* aqueous [BiF2(H2O)5]⁺, pentagonal bipyramidal, singlet: B3LYP-D4/C-PCM with 12 explicit outer waters average first-shell Bi–F distance 2.200 angstrom, d_avg(Bi–OH₂) 2.596 angstrom, number of hydrogen bonds accepted from the solute by outer-shell water molecules 10, no. of H-bonds accepted from outer H₂O 6